1. wurtzite AlN, Tc dopant on an Al site, charge +1, spin 1/2, about Cs symmetry, nucleus: Al with 4 N at 1.87 to 1.91 Å, 3.16 Å from the atom with the most spin, mean of 2 alike: DD-PBE0 on HSE06 geometries (remark: the isotropic part lacks core polarization) a_iso(²⁷Al) 15.7 MHz, axial part b of the aluminum-27 hyperfine interaction (A∥ = A_iso + 2b) 1.73 MHz
2. sapphire (Al₂O₃), Zr dopant on an Al site adjacent to a Si dopant on an Al site, charge +1, spin 1/2, about C1 symmetry, nucleus: Al with 6 O at 1.84 to 1.98 Å, 3.57 Å from the atom with the most spin: HSE06 (remark: this charge is never the stable one; the isotropic part lacks core polarization) a_iso(²⁷Al) 8.93 MHz, axial part b of the aluminum-27 hyperfine interaction (A∥ = A_iso + 2b) 0.75 MHz